Calculations on Fe(Zn) (site 1 of 2) in Zn3V2O8 (zinc orthovanadate) (#64) (site fraction 1/6) with PBEsol+DMFT yield a largest lasting moment of a d shell in the paramagnet of 3.805 μB and a largest instantaneous moment of a d shell of 3.838 μB. Calculations on magnesium zirconium titanium oxide (Mg2ZrTiO6) (#99) with PBEsol+DMFT yield a largest lasting moment of a d shell in the paramagnet of 0.053 μB and a largest instantaneous moment of a d shell of 1.190 μB. Calculations on α-vanadium pentoxide (#59) with PBEsol+DMFT yield a largest lasting moment of a d shell in the paramagnet of 0.054 μB and a largest instantaneous moment of a d shell of 1.462 μB. With PBEsol+DMFT, we obtain for the Lu-Y-Fe compound LuY2Fe9 (#166) a largest lasting moment of a d shell in the paramagnet of 1.641 μB, a largest instantaneous moment of a d shell of 2.311 μB and a mass enhancement of the quasiparticles of 3.451. Calculations on Sb(Pd) in Pd (palladium) (site fraction 1/27) with PBEsol+DMFT yield a largest lasting moment of a d shell in the paramagnet of 0.139 μB and a largest instantaneous moment of a d shell of 0.736 μB. Calculations on Lu substituting for Mn in MnB (Cmcm) (12.5% Lu) with PBEsol+DMFT yield a largest lasting moment of a d shell in the paramagnet of 1.551 μB and a largest instantaneous moment of a d shell of 2.413 μB. Calculations on v(Se)⁰ (next to 3 Mg and 1 Mn) in barium magnesium manganese selenide (BaMg2MnSe4) (#63) (32-atom supercell) with PBEsol+DMFT yield a largest lasting moment of a d shell in the paramagnet of 4.828 μB and a largest instantaneous moment of a d shell of 4.846 μB. With PBEsol+DMFT, we obtain for the (111) surface of Ni6BSn2 (Fm-3m) (8.7 Å film) a largest lasting moment of a d shell in the paramagnet of 0.080 μB, a largest instantaneous moment of a d shell of 1.005 μB and a mass enhancement of the quasiparticles of 1.391. Calculations on Pt(Fe)⁰ (14-fold site) in Fe-Pt-Ni compound FePtNi (#99) (24-atom supercell) with PBEsol+DMFT yield a largest lasting moment of a d shell in the paramagnet of 2.554 μB and a largest instantaneous moment of a d shell of 2.788 μB. Calculations on v(Hf)⁰ (next to 3 C and 3 N) in C1 Cr2 Hf4 N5 (#164) (48-atom supercell) with PBEsol+DMFT yield a largest lasting moment of a d shell in the paramagnet of 2.830 μB and a largest instantaneous moment of a d shell of 3.086 μB. With PBEsol+DMFT, we obtain for strontium chromium oxide (Sr2CrO3) (#71) a largest lasting moment of a d shell in the paramagnet of 3.825 μB and a largest instantaneous moment of a d shell of 3.901 μB. Calculations on N(i)⁰ in manganese platinum phosphide (MnPt5P) (#123) (28-atom supercell) with PBEsol+DMFT yield a largest lasting moment of a d shell in the paramagnet of 4.107 μB and a largest instantaneous moment of a d shell of 4.186 μB.